formula & symmetry & system & functional & lower vibrational energy ħω of B perpendicular to the migration path (host atoms fixed) [meV] & higher vibrational energy ħω of B perpendicular to the migration path (host atoms fixed) [meV] \\
\hline
cobalt metal & P6$_{3}$/mmc & B hopping between interstitial positions, FM state, at the energy maximum along the 3D migration path, B 3-fold coordinated to Co & RPBE & 86 & 86 \\